First-principles data

With PBEsol, we obtain for hexagonal close-packed Ir (at a pressure of 10 GPa) a frequency of the lowest Γ-point optical mode (negative values denote imaginary frequencies) of 137.1 cm⁻¹.
With PET-OMAD-S+D3(BJ) (machine-learned potential), we obtain for ordered InSe0.5S0.5 (space group P-3m1) an atomic volume of 26.1 A^3/atom.
With PBE, we obtain for MoS5V (space group I4mm) (at a pressure of 8 GPa) a density of electronic states g(E) within roughly 0.2 eV on either side of the Fermi level of 0.626 states/eV per atom.
With PBEsol, we obtain for Sn7Si (space group P3m1) (+1.5% biaxial strain in the (10-10) plane, other dimensions held) an E(ε) − E(0) of 4.838 meV atom⁻¹ and a mean biaxial stress (tension positive) of 1.520 GPa.
With PET-OMat-S (machine-learned potential), we obtain for ordered GaP0.2As0.8 (space group R3m) (remark: without LO-TO splitting) a highest optical phonon frequency at Γ of 343 cm⁻¹.
Calculations on Sc4GaN5 (space group C2/m) with PBE (remark: doubtful: it includes the strain energy of another functional's geometry) yield a heat of formation of -1.74 eV/atom.
Calculations on As2Fe2H2O10Pb (space group C2/m) (FM ordering) with PBE yield a net magnetization of 0.59 μB/atom.
Calculations on Hf2SnGeO8 (space group Cm) with SevenNet-0 (machine-learned potential) (remark: without LO-TO splitting) yield a highest optical phonon frequency at Γ of 871 cm⁻¹.